First-principles data

Al_C in 4H-carborundum (4H structure, defect on C_h with net charge +1 and 2 unpaired electrons, carrier scattering not included, mean over crystal directions) was studied in PBEsol (partly with r2SCAN force constants) + T-matrix and Boltzmann transport (remark: the same calculation in r2SCAN missed its lab check on dopants that give free carriers; the defect's scattering is probably a little low; leaves out scattering by the defect's spin or reorientation; rough, as it's largely extrapolated to long waves; from a small supercell, whose images affect the defect strongly; sensitive to a small gap between the defect's levels), where its lattice thermal conductivity at 300 K for a defect concentration of 1 × 10²¹ cm⁻³ equals 50.0 W/m-K.